First-principles data

- BaSn3O4 [P-62c, hexagonal], F at an interstitial site: r2SCAN, against HSE06's band edges defect's donor level, below the conduction-band bottom 1.70 eV, defect's acceptor level, above the valence-band top 0.99 eV, defect's deepest level, from the nearer band edge 0.99 eV
- Hg2CdSe3 [Cc, monoclinic]: r2SCAN+rVV10 bulk modulus 53 GPa
- merwinite (tricalcium magnesium disilicate), (11-1) surface: r2SCAN surface energy 1.25 J/m²
- ZrPt2In7 [I4/mmm, tetragonal], neutral vacancy on the In sublattice, In-rich conditions: r2SCAN formation energy 0.32 eV
- Ag2Zn(CO3)2 [R-3], N on O's site: the study of a defect (r2SCAN+rVV10, against HSE06's band edges) defect's formation energy in mid-gap, under the growth that favours it 3.43 eV
- In4SbS3 [I4/mmm]: r2SCAN+rVV10 formation energy -0.48 eV per atom
- NiGeTeO6 [P-31c, trigonal]: HSE06 formation energy -1.31 eV per atom
- Fe5Pt4(109) slab [I4/mmm, tetragonal]: r2SCAN (remark: on (109), next to Fe) barrier to splitting adsorbed H2S in r2SCAN 0.19 eV, energy of H2S's fragments side by side in r2SCAN -1.90 eV, transition-state energy for splitting H2S in r2SCAN -0.439 eV
- Mg2GaSbN4 [Pc, monoclinic]: a search for surface states (r2SCAN+rVV10) theoretical part of the gap that surface states fill 0.34 eV, theoretical reach of filled surface states into the gap 0.32 eV, theoretical reach of empty surface states into the gap 0.02 eV
- tetragonal strontium hafnate [I4/mcm, tetragonal]: the Bethe-Salpeter equation (on r2SCAN's bands) binding energy of the lowest singlet exciton by the Bethe-Salpeter equation 0.629 eV, height of the first bright exciton above the lowest singlet 174 meV, separation of the lowest singlet from the first that isn't dark 174 meV, total oscillator strength of the first bright exciton 1.11 per nm³, best-polarised oscillator strength of the first bright exciton 3.3 per nm³, height of the lowest singlet exciton above the lowest triplet 56.1 meV
- Hf5C4O [C2/m, monoclinic]: r2SCAN density 12.85 g/cm³, energy above competing phases 14 meV/atom, cohesive energy 8.03 eV/atom, states at Fermi level 0.21 per eV per atom
- Ga2BiP [I-42d, tetragonal], Cr dopant on a Ga site: r2SCAN, against HSE06's band edges defect's acceptor level, above the valence-band top 0.44 eV, defect's deepest level, from the nearer band edge 0.00 eV
- copper magnesium tin selenide [I-4, tetragonal]: HSE06 complexity factor of the holes in HSE06 1.8, hole mass in HSE06, in the lightest direction 0.79 mₑ, hole mass in HSE06, in the heaviest direction 0.79 mₑ, least vertical distance from the holes' band to the next, near its edge, in HSE06 0.00 eV, assured complexity factor of the holes in HSE06 1.8, assured density-of-states mass of the holes in HSE06 1.16 mₑ
- olivine-type LiCdAsO4: r2SCAN+rVV10 bulk modulus 82 GPa
- GdB2O4F [P2_1/c, monoclinic]: an estimate of Ce³⁺'s light (r2SCAN+U ΔSCF and a learned potential's force constants) estimated Stokes shift of Ce³⁺ 0.33 eV, estimated width of each of Ce³⁺'s two emission bands at 300 K 234 meV
- La2Pd2Ge(11-3) slab [C2/c, monoclinic]: r2SCAN work function 3.11 eV
- MgCdSe2 [Pmn2_1, orthorhombic]: HSE06 theoretical band gap 2.38 eV
- 2H-LiTaS2 [P63/mmc], (0001) surface: r2SCAN ionization energy 1.99 eV
- BaThPd2P2 [P-3m1], (0001) surface: r2SCAN (remark: on (0001), S next to Ba, H to P) energy of H2S's fragments side by side in r2SCAN -1.93 eV
- SnGeO4 [P2_1/c, monoclinic]: G0W0 with the Bethe-Salpeter equation (from r2SCAN) theoretical optical gap by G0W0 and the Bethe-Salpeter equation 3.39 eV, energy of the lowest direct exciton by G0W0 and the Bethe-Salpeter equation 3.39 eV, theoretical binding energy of the exciton that the optical gap counts 0.20 eV
- ScHfN2(10-10) slab [P6_3/mmc, hexagonal]: r2SCAN+rVV10 work function 3.51 eV
- LaScNiP2 [P6_3mc, hexagonal]: r2SCAN theoretical band gap 0.00 eV
- Ru5ZnSi4 [P4/mmm, tetragonal]: r2SCAN elongation of the equilibrium shape 1, flatness of the equilibrium shape 1.064, mean surface energy of the equilibrium shape 2.04 J/m², formation energy of a 5 nm particle -0.368 eV per atom, sphericity of the equilibrium shape 0.93
- Cu2InAlSe2S2 [P1]: the study of doping limits (r2SCAN, against HSE06's band edges) n-type doping limit below the conduction-band bottom 0.42 eV, p-type doping limit above the valence-band top -0.17 eV, lower doping limit -0.17 eV